Calculated properties

K$_{2}$SnF$_{6}$ [P-31m, trigonal] | LDA | computed electronic band gap: 5.28 eV
Cs$_{2}$ZnClI$_{3}$ [Immm, orthorhombic], lattice fixed to that of Cs$_{2}$CdClI$_{3}$ | r2SCAN0 | computed electronic band gap: 3.76 eV
BSe [R-3m, rhombohedral] | HSE06 | computed electronic band gap: 2.68 eV
SrS3 [Aea2] | GLLB-SC | computed electronic band gap: 2.33 eV
Ga$_{4}$Al$_{2}$PSb$_{5}$ [R3, rhombohedral], biaxially strained by -4.5% in the (10-10) plane, cell otherwise fixed | HSE06 | computed electronic band gap: 0.68 eV
MoRhCo [P2$_{1}$/m, monoclinic] | HSE06 | computed electronic band gap: 0.00 eV
KRhGeS$_{4}$ [Imma, orthorhombic] | WC | computed electronic band gap: 0.35 eV
Cs$_{2}$CaMn$_{2}$Te$_{4}$ [C2/m, monoclinic], biaxially strained by +2.4% in the (010) plane, cell otherwise fixed | HSE06 | computed electronic band gap: 2.81 eV
Mg$_{6}$TiO$_{8}$ [Fm-3m, cubic] | HSE06 | computed electronic band gap: 5.52 eV
C$_{2}$H$_{12}$F$_{6}$N$_{6}$Ti [C2/m, monoclinic], (001) in-plane biaxial strain of +2.4% | HSE06+D3 | computed electronic band gap: 4.71 eV
RbCrSe2 [R-3m], spins 90° spiral | PBEsol | computed electronic band gap: 0.93 eV
L10 CoPt, [100], [001] shear strain component = +3.38% | rSCAN | computed electronic band gap: 0.00 eV [expt.: unstrained CoPt (phase not stated): band gap 0 eV (metallic, no gap)]
LaZn$_{2}$GeC [Cmcm, orthorhombic], (001) in-plane biaxial strain of +1.6% | PBEsol | computed electronic band gap: 0.00 eV
MnGaGe [P4/nmm] | optB88-vdW | computed electronic band gap: 0.00 eV
BiSbSe4 [P-1] | PBE0 | computed electronic band gap: 1.82 eV
IrPd [I4$_{1}$/amd, tetragonal] | HISS | computed electronic band gap: 0.00 eV
Re3Pt12Cu [P4/mmm] | HSE06 | computed electronic band gap: 0.00 eV
Ir$_{5}$RhCo$_{10}$ [C222, orthorhombic] | optPBE-vdW | computed electronic band gap: 0.00 eV
ZrMo$_{2}$Se$_{8}$ [C2/m, monoclinic] | LDA | computed electronic band gap: 0.00 eV
Pd$_{3}$TaTeSe$_{7}$ [Pm, monoclinic], under uniaxial strain of +1.2% in the [001] direction | r2SCAN+D3(BJ) | computed electronic band gap: 0.00 eV
C$_{10}$H$_{12}$N$_{2}$ [Cc, monoclinic], pressurized to 0.5 GPa | HSE06+D3(BJ) | computed electronic band gap: 3.85 eV
CsAg$_{2}$CdF$_{5}$ [Immm, orthorhombic] | HSE06 | computed electronic band gap: 3.18 eV
TiPdNiAl [P-6m2, hexagonal], (10-10) in-plane biaxial strain of +1% | r2SCAN | computed electronic band gap: 0.00 eV
Ti2MoTe6 [C2/m] | HSE06 | computed electronic band gap: 0.00 eV
FeNi [Pmma, orthorhombic], lattice fixed to that of FePd | mBEEF | computed electronic band gap: 0.00 eV
Ni$_{2}$SiO$_{4}$ spinel, pressurized to 20 GPa | HSE06 | computed electronic band gap: 4.69 eV
Hg$_{3}$Zn$_{4}$Te$_{7}$ [R3m, rhombohedral], R3m-ordered, unlike-pair fraction 14% | HSE06 | computed electronic band gap: 0.63 eV
Sc6TeO12 [R-3], at 4 GPa | HSE06 | computed electronic band gap: 5.66 eV
NiAs-type BaO, pressurized to 16 GPa | LDA | computed electronic band gap: 2.12 eV [expt.: BaO (phase not stated) at ambient pressure: band gap 3.98 eV (2 K, direct, at X)]
UCuP$_{2}$ [I4/mmm, tetragonal], (001) in-plane biaxial strain of +1.5% | AM05 | computed electronic band gap: 0.00 eV
Ba$_{3}$Cu$_{6}$SiGe$_{2}$ [C2/m, monoclinic], (001) in-plane biaxial strain of +2.25% | PBEsol | computed electronic band gap: 0.00 eV
W3VS6Se2 [P3m1] | LDA | computed electronic band gap: 0.00 eV